cubic SrCl2, +2% biaxial strain in the (001) plane, other dimensions held | GGA-PBE | static dielectric constant: 9.8 [observed: unstrained SrCl2 (Fm-3m): static permittivity = 9.19 (298 K)]
LiMgAs [F-43m], -0.75% uniaxial strain along [001] | GGA-PBE | static dielectric constant: 12.7
ZnTe, -1% biaxial strain in the (111) plane | GGA-PBE (remark: doubtful) | static dielectric constant: 11.9 [observed: unstrained ZnTe (sphalerite, F-43m): static permittivity = 9.67]
β-Si3N4, +1.6% biaxial strain in the (11-20) plane, other dimensions held | GGA-PBEsol | static dielectric constant: 8.4 [observed: unstrained Si3N4 (P63/m): static permittivity = 7.9 (ceramic, hot-pressed, at 10 GHz)]
CdGaS2Cl [P2/m] | LDA (remark: doubtful) | static dielectric constant: 18.9
LaScO3 [P3m1], on the lattice of LaYO3 | GGA-PBEsol | static dielectric constant: 29.5 [observed: unstrained LaScO3 (Pnma): static permittivity = 30 (298 K)]
SnSiO4 [Cmmm], -1% uniaxial strain along [100] | GGA-PBE | static dielectric constant: 14.5
cubic BaF2 [Fm-3m] | PBE+D3 | static dielectric constant: 8.1 [observed: static permittivity = 7.33 (fluorite, single crystal, at 1 MHz)]
K3NaCr2O8 [P-3m1], -1% uniaxial strain along [0001] | GGA-PBE | static dielectric constant: 10.7
Al4P3As [R3m], +1.5% shear strain between [0001] and [11-20] | GGA-PBE | static dielectric constant: 10.7
MgCdZnTe3 [P3m1] | GGA-PBEsol (remark: doubtful) | static dielectric constant: 10.6
PdF2-type MgF2 | GGA-PBE | static dielectric constant: 9.1 [observed: MgF2 (phase not stated): static permittivity = 5.5 (at radar frequencies)]
Mg3SeTe2 [Imm2] | GGA-PBEsol | static dielectric constant: 7.8
RbThCuS3 [Cmcm] | GGA-PBEsol | static dielectric constant: 11.5
half-Heusler TiPtGe [F-43m] | GGA-PBE | static dielectric constant: 24.9
xenotime YPO4 | GGA-PBEsol | static dielectric constant: 9.0 [observed: static permittivity = 8.1 (xenotime, natural mineral)]
B2CS [R3m], at 4.5 GPa | GGA-PBEsol | static dielectric constant: 10.1
AlTaO4 [Cmmm] | GGA-PBEsol | static dielectric constant: 39.8
anatase-type SnO2 [I41/amd], +2.4% biaxial strain in the (001) plane | revPBE+D3(BJ) | static dielectric constant: 10.8 [observed: unstrained SnO2 (P42/mnm): static permittivity = 9 (ceramic)]
alpha-cristobalite SiO2 [P41212], -1% biaxial strain in the (100) plane | GGA-PBEsol | static dielectric constant: 4.1 [observed: unstrained SiO2 (cristobalite, P41212): static permittivity = 3.81 (ceramic, microwave frequency)]
Ga4P3As [Amm2] | r²SCAN | static dielectric constant: 11.8
GaAlN2 [P3m1], +3% uniaxial strain along [0001], other dimensions held | GGA-PBEsol | static dielectric constant: 9.8
cubic Rb2SiF6, +1% uniaxial strain along [001], other dimensions held | r²SCAN | static dielectric constant: 4.8
BCT-ZnO | GGA-PBE (remark: doubtful) | static dielectric constant: 10.3 [observed: ZnO (P63mc): static permittivity = 9 (300 K, bulk)]
YPaO4 [I4_1/amd], +1.5% biaxial strain in the (001) plane | r²SCAN | static dielectric constant: 24.2
hexagonal LaCl3 [P63/m], -2.4% biaxial strain in the (0001) plane, other dimensions held | GGA-PBE | static dielectric constant: 9.5 [observed: unstrained LaCl3 (hexagonal, P63/m): static permittivity = 9.56 (single crystal, along c, 82 K, IR reststrahlen reflection fit)]
MgZnO2 [R3m], +0.8% biaxial strain in the (0001) plane | GGA-PBEsol | static dielectric constant: 7.8
ScAs [F-43m] | GGA-PBEsol | static dielectric constant: 13.0
LaOF [R-3m], on the lattice of YOF | GGA-PBEsol | static dielectric constant: 9.8
In2AlP2As [Cm], +2% uniaxial strain along [010] | GGA-PBEsol (remark: doubtful) | static dielectric constant: 14.0
layered LiCoO2 [R-3m] | GGA-PBEsol (remark: doubtful) | static dielectric constant: 16.2
ScAlN2 [P3m1] | r²SCAN | static dielectric constant: 11.1